formula, symmetry, case, theory, remark, result
single Ir atom on freestanding 1H-WS2 monolayer with two adjacent S column vacancies (four S atoms missing), -, -, r²SCAN+rVV10, this method missed its lab check, "binding energy (at its deepest site, against the free atom, positive if bound) 5.70 eV; energy relative to the free atom (at the transition state for passing through) -4.58 eV; energy relative to bulk Ir (at its deepest site) 1.88 eV; energy relative to bulk Ir (at the transition state for passing through) 3.00 eV; energy relative to an adatom on the pristine sheet (at its deepest site) -2.89 eV; energy relative to an adatom on the pristine sheet (at the transition state for passing through) -1.77 eV"
alpha-Al2O3, R-3c, "F on O's site next to F on O's site, charge 0", r²SCAN, "such values missed their lab check, which had only other elements", initial-state Al 2p binding-energy shift from the perfect crystal (mean over 2 atoms 1.6 Å from the defect's centre) -0.93 eV; initial-state Al 2p binding-energy shift from the perfect crystal (mean over 2 atoms 2.3 Å from the defect's centre) 0.39 eV; initial-state Al 2p binding-energy shift from the perfect crystal (mean over 2 atoms 3.2 Å from the defect's centre) 0.08 eV; initial-state Al 2p binding-energy shift from the perfect crystal (one atom 3.7 Å from the defect's centre) -0.18 eV
"amorphous WO3 surface bearing 4.1 OH groups per square nanometer, a model of the native oxide on W metal", -, "reaction [C2H3O2]* + MoO2Cl2 → Cl* + [C2H3O2]MoO2Cl at a full inhibitor layer of acetic acid (bound by AcOH + OH* → C2H3O2* + H2O; 3.4 per nm²), less one molecule per cell,, 1.46 nm² surface unit cell", optB88-vdW//r²SCAN+rVV10, not checked against measurements; one patch of a glass that a learned potential made, reaction energy (from the separated reactants to the adsorbed products) -0.79 eV; reaction energy (from the separated reactants to the separated products) 0.07 eV
amorphous form of InGaZnO4, -, "Ga atom (bonded to 4 O; 3.61 Å from the defect) at interstitial H (charge -1; as H on metal; nearest metals In at 1.7 Å, Ga at 1.9 Å, Ga at 2.9 Å, In at 3.4 Å and In at 3.5 Å)", r²SCAN, "not checked against measurements; a learned potential made the glass; usually not the lowest form at this charge; without the cell's charged background, about 0.2 eV higher per unit of positive charge; with the core hole its sign may differ", initial-state Ga 1s binding-energy shift (relative to its element's mean in the defect-free film) -0.17 eV; initial-state Ga 1s binding-energy shift (relative to the same atom without the defect) 0.02 eV
ZrO2 in the polar orthorhombic Pca2_1 phase, -, "biaxially strained (-1%) (001) film, monodomain state, direction 1 the long axis and direction 3 the polar axis, with P measured from fluorite", r²SCAN+rVV10, not checked against measurements, piezoelectric constant e33 -1.33 C/m²; piezoelectric constant e31 -1.23 C/m²; piezoelectric constant e32 -1.91 C/m²; piezoelectric constant e15 -0.15 C/m²; piezoelectric constant e24 0.79 C/m²
clean copper (111) surface, -, "reaction Hf(MeCp)2Me(OMe) → Hf(MeCp)2(OMe)* + Me* (Hf(MeCp)2Me(OMe) = methoxo(methyl)bis(methylcyclopentadienyl)hafnium) at a full inhibitor layer of aniline (bound by aniline → C6H6N* + ½ H2; 5.4 per nm²), less one molecule per cell,, 1.48 nm² surface unit cell", r²SCAN+rVV10, "not checked against measurements; a lower path may exist; a surface atom is drawn up, over an unknown barrier; from a constrained structure, not a true saddle", "transition-state energy (relative to the separated reactants) 1.88 eV; activation barrier (from the adsorbed state) 2.50 eV; shift of the transition-state energy by the inhibitor (inhibited less uninhibited surface, each at its best site) 2.51 eV"
amorphous hydrogenated silicon carbide (a-SiC:H) containing 42 at.% hydrogen (Si40C44H60 model), -, "reaction Si-CH3 + HCl → Si-Cl + CH4 of one molecule with one Si-CH3 bond, search over bonds of this kind, lowest result", rev-vdW-DF2 on r²SCAN+rVV10 geometries, the same calculation in r2SCAN+rVV10 missed its lab check on reaction energies; the glass is a bond-switching model, "reaction energy (from the free gas and the empty glass, with the by-product removed to the gas, negative if favourable) -1.31 eV"
w-AlN, -, "boron–vacancy complex (B_{Al}–V_{Al}), charge 0, spin 3/2, about C1 symmetry, nucleus: N with 1 B at 1.59 Å and 2 Al at 1.93 to 1.94 Å, with the most spin", HSE06, -, principal ¹⁴N hyperfine value (smallest in size) -2.31 MHz; principal ¹⁴N hyperfine value (middle in size) -2.49 MHz; principal ¹⁴N hyperfine value (largest in size) 34.5 MHz; core-polarization part of the isotropic ¹⁴N hyperfine coupling -12.4 MHz